Simulation summary

At the r²SCAN level, ScInAl2O6 (Cm) (on the lattice of InGaAl2O6) shows an average nearest-neighbor distance ⟨dNN⟩ of 1.906 Å and a mean bond length between the Sc site and its 4 nearest neighbours of 1.993 Å.

According to r²SCAN, AlB2-type HfB2 (P6/mmm) (+3% uniaxial strain along [0001], other dimensions held) has an average nearest-neighbor distance ⟨dNN⟩ of 2.055 Å, a shortest B–neighbor distance in the first coordination shell of 1.809 Å and a maximum first-shell B–neighbour separation r_max of 1.809 Å.

According to r²SCAN, Y2IrCu3 (R-3m) (constrained to the Y2IrNi3 lattice) has an average nearest-neighbor distance ⟨dNN⟩ of 2.680 Å and a mean bond length between the Cu site and its 6 nearest neighbours of 2.546 Å.

According to r²SCAN, Al4InGaP4As2 (Cm) (+4.5% uniaxial strain along [001], other dimensions held) has an average nearest-neighbor distance ⟨dNN⟩ of 2.421 Å, a shortest Al–neighbor distance in the first coordination shell of 2.371 Å and a maximum first-shell Al–neighbour separation r_max of 2.551 Å.

At the r2SCAN+rVV10 level, GeInSbTe4 (Cm) (constrained to the GeBiSbTe4 lattice) shows an average nearest-neighbor distance ⟨dNN⟩ of 2.939 Å and a mean bond length between the In site and its 6 nearest neighbours of 3.053 Å.

According to HSE06, In2S3 (indium(III) sulfide) (Cc) (-4.5% uniaxial deformation along [010], cell otherwise fixed) has an average nearest-neighbor distance ⟨dNN⟩ of 2.442 Å, a shortest S–neighbor distance in the first coordination shell of 2.428 Å and a maximum first-shell S–neighbour separation r_max of 2.743 Å.

According to r²SCAN, VBiO3 (Pm-3m) (on the lattice of AlBiO3) has an average nearest-neighbor distance ⟨dNN⟩ of 2.034 Å and a mean bond length between the V site and its 6 nearest neighbours of 1.879 Å.

According to r²SCAN, RhSn2 (Pnma) (+5.4% shear strain between [001] and [100]) has an average nearest-neighbor distance ⟨dNN⟩ of 2.728 Å, a shortest Sn–neighbor distance in the first coordination shell of 2.696 Å and a maximum first-shell Sn–neighbour separation r_max of 3.632 Å.

According to r²SCAN, WPd8 (I4/mmm) (+2.4% shear strain between [100] and [001]) has an average nearest-neighbor distance ⟨dNN⟩ of 2.694 Å, a shortest W–neighbor distance in the first coordination shell of 2.706 Å and a maximum first-shell W–neighbour separation r_max of 2.747 Å.

At the r2SCAN+D3(BJ) level, NbSiSe (P4/nmm) (under biaxial strain of +1.6% in the (001) plane, other dimensions fixed) shows an average nearest-neighbor distance ⟨dNN⟩ of 2.605 Å, a shortest Se–neighbor distance in the first coordination shell of 2.728 Å and a maximum first-shell Se–neighbour separation r_max of 2.728 Å.

According to PBEsol, K2ZnSnSe4 (I-42m) (constrained to the Tl2ZnSnSe4 lattice) has an average nearest-neighbor distance ⟨dNN⟩ of 2.702 Å and a mean bond length between the K site and its 10 nearest neighbours of 3.364 Å.

At the r²SCAN level, ordered Cd0.5Zn0.5Te (Pna21) (-3.6% uniaxial deformation along [001], cell otherwise fixed) shows an average nearest-neighbor distance ⟨dNN⟩ of 2.658 Å, a shortest Cd–neighbor distance in the first coordination shell of 2.797 Å and a maximum first-shell Cd–neighbour separation r_max of 2.812 Å.